{"compound": "HfICl2", "space_group": "Pmmn", "method": "r2SCAN+rVV10", "formation energy from the elements [eV atom⁻¹]": -1.7}
{"compound": "ThGeSe", "space_group": "I4/mmm", "method": "r2SCAN", "formation energy from the elements [eV atom⁻¹]": -1.4}
{"compound": "SrLaPrCo2ThO8", "space_group": "Pma2", "method": "HSE06", "formation energy from the elements [eV atom⁻¹]": -2.9}
{"compound": "cobalt rhenium nitride CoReN2", "space_group": "P-6", "method": "r2SCAN", "formation energy from the elements [eV atom⁻¹]": 0.0}
{"compound": "vanadium telluride V3Te2", "space_group": "I4/mmm", "method": "r2SCAN+rVV10", "formation energy from the elements [eV atom⁻¹]": -0.3}
{"compound": "barium iridium tantalum oxide Ba2IrTaO6", "space_group": "Fm-3m", "method": "HSE06", "formation energy from the elements [eV atom⁻¹]": -2.5}
{"compound": "VWSn intermetallic", "space_group": "Cmcm", "method": "r2SCAN", "formation energy from the elements [eV atom⁻¹]": 0.1}
{"compound": "Rb2BeSiS4", "space_group": "C2/c", "method": "r2SCAN", "formation energy from the elements [eV atom⁻¹]": -1.3}
{"compound": "AlCa3LiAs2S2", "space_group": "P2/m", "method": "r2SCAN+rVV10", "formation energy from the elements [eV atom⁻¹]": -1.7}
{"compound": "SrY2Al8C8", "space_group": "P2/m", "method": "r2SCAN", "formation energy from the elements [eV atom⁻¹]": -0.3}
{"compound": "NbRh4Ge", "space_group": "P4/mmm", "method": "r2SCAN", "formation energy from the elements [eV atom⁻¹]": -0.5}
{"compound": "ScVFe2 intermetallic", "space_group": "Fm-3m", "method": "r2SCAN", "formation energy from the elements [eV atom⁻¹]": 0.0}
{"compound": "RhAcAsO", "space_group": "P4/nmm", "method": "r2SCAN", "formation energy from the elements [eV atom⁻¹]": -2.1}
{"compound": "Ag2Al3C", "space_group": "P-3m1", "method": "r2SCAN", "formation energy from the elements [eV atom⁻¹]": 0.0}
{"compound": "Ge3Se5F2", "space_group": "P21", "method": "HSE06+D3", "formation energy from the elements [eV atom⁻¹]": -0.8}
{"compound": "CaMn2AsN", "space_group": "Cmcm", "method": "r2SCAN", "formation energy from the elements [eV atom⁻¹]": -0.9}
{"compound": "hafnium tantalum carbide HfTa2C3", "space_group": "Immm", "method": "PBEsol", "formation energy from the elements [eV atom⁻¹]": -0.8}
{"compound": "mercury beryllium telluride HgBeTe2", "space_group": "I-42d", "method": "r2SCAN", "formation energy from the elements [eV atom⁻¹]": -0.3}
{"compound": "Li3YPt2In2", "space_group": "R3m", "method": "PBEsol", "formation energy from the elements [eV atom⁻¹]": -0.7}
{"compound": "LuMgAl3Te3S4", "space_group": "P-3m1", "method": "HSE06+D3", "formation energy from the elements [eV atom⁻¹]": -1.2}
{"compound": "Co8ZnAl7 intermetallic", "space_group": "Pm-3m", "method": "r2SCAN", "formation energy from the elements [eV atom⁻¹]": -0.5}
{"compound": "MnCdTeO6", "space_group": "P312", "method": "r2SCAN+U", "formation energy from the elements [eV atom⁻¹]": -1.5}
{"compound": "cesium zinc fluoride Cs4Zn3F10", "space_group": "Cmce", "method": "r2SCAN", "formation energy from the elements [eV atom⁻¹]": -2.8}
{"compound": "2H-vanadium(IV) sulfide", "method": "r2SCAN+rVV10", "formation energy from the elements [eV atom⁻¹]": -1.1}